Calculated properties

HSE06 hybrid DFT run on CaSrF4 (P4/mmm), -2% (001) biaxial strain finished: strain along the (001) plane normal = 1.245 %
rev-vdW-DF2 run on PbSnSeTe (P4/nmm), +1.5% (001) biaxial strain finished: strain along the (001) plane normal = -0.092 %